Calculated properties

crystal & case & method & remark & interlayer shear mode (SM) frequency for rigid layers [cm-1] & interlayer breathing frequency ω$_{LB}$ in the rigid-layer model [cm-1] \\
\hline
1T-CdI$_{2}$ bilayer in the AA (AbC AbC) configuration & stacking sequence read from the bottom up, capital letters denote anions & rev-vdW-DF2 & not checked against measurements & 12.0 & 22.2 \\